Calculated properties

NpTl2GeSe4 in P2/m, no. 10 by HSE06 hybrid DFT → calculated band gap E_g 1.0 eV
SrAsH in R3m, no. 160 by HSE06 hybrid DFT → calculated band gap E_g 1.3 eV
PaIrS4 in Cccm by HSE06 hybrid DFT → calculated band gap E_g 1.6 eV
C28H24N2O4S2 in P-1, no. 2 by HSE06 hybrid DFT → calculated band gap E_g 3.5 eV
AmLiS2 in R-3m, no. 166 by HSE06 hybrid DFT → calculated band gap E_g 1.3 eV
PON in P32, no. 145 by r2SCAN meta-GGA → calculated band gap E_g 6.2 eV
C7H13N3O5 in P21, no. 4 by HSE06 hybrid DFT → calculated band gap E_g 5.5 eV
PuPm2Cs2S6 in C2/m, no. 12 by r2SCAN+rVV10 (remark: 4f levels left out) → calculated band gap E_g 0.9 eV
Ca2IrO4 in I41/acd by HSE06 hybrid DFT → calculated band gap E_g 1.0 eV
hexagonal NiCoP in P-62m, no. 189 by HSE06 hybrid DFT → calculated band gap E_g 0.0 eV
PuFeRbS3 in P21/m, no. 11 by HSE06 hybrid DFT → calculated band gap E_g 1.4 eV
PuCdO4 in Cmmm, no. 65 by r2SCAN meta-GGA → calculated band gap E_g 0.7 eV
C11H14BrKN4O2Pt in C2/m, no. 12 by HSE06 hybrid DFT → calculated band gap E_g 3.9 eV
MnP3O9 in Cc by r2SCAN+U → calculated band gap E_g 1.8 eV
NbAlO4 in I41md, no. 109 by HSE06 hybrid DFT → calculated band gap E_g 3.7 eV
TiTl2S4 in Pbca, no. 61 by HSE06 hybrid DFT → calculated band gap E_g 2.0 eV
PbNaCl3 in Cmcm, no. 63 by HSE06 hybrid DFT → calculated band gap E_g 4.2 eV
InAg2S3 in Fdd2, no. 43 by HSE06 hybrid DFT → calculated band gap E_g 0.0 eV
MnC2O4·3H2O in Pcca, no. 54 by r2SCAN+U+rVV10 → calculated band gap E_g 3.0 eV
Bi2NiAlO6 in R3 by HSE06 hybrid DFT → calculated band gap E_g 0.9 eV
Sn2RbCsAs2 in P3m1, no. 156 by HSE06 hybrid DFT → calculated band gap E_g 0.7 eV
Ag4SeS in Imma, no. 74 by HSE06 hybrid DFT → calculated band gap E_g 0.0 eV
AuRb2HCl6 in I4/mmm, no. 139 by HSE06 hybrid DFT → calculated band gap E_g 2.6 eV
Li-exchanged natrolite (Li2Al2Si3O10·2H2O) by HSE06 hybrid DFT → calculated band gap E_g 6.7 eV
RhPtCaO6 in P-31c, no. 163 by r2SCAN meta-GGA → calculated band gap E_g 0.0 eV
AlNaH2 in Pm, no. 6 by r2SCAN meta-GGA → calculated band gap E_g 1.0 eV
PdZr2S4 in Cm by HSE06 hybrid DFT → calculated band gap E_g 1.1 eV
Ba12SrCa3Ru8O36 in P-3m1 by HSE06 hybrid DFT → calculated band gap E_g 2.7 eV
Cu2Co3O8 in P-1 by HSE06 hybrid DFT → calculated band gap E_g 0.8 eV
ZrSc3K3S8 in R-3m, no. 166 by HSE06 hybrid DFT → calculated band gap E_g 2.5 eV
Y2Rb3SbTe6 in C2/m, no. 12 by HSE06 hybrid DFT → calculated band gap E_g 2.5 eV
YbLu2Po4 in P2/m by HSE06 hybrid DFT → calculated band gap E_g 0.7 eV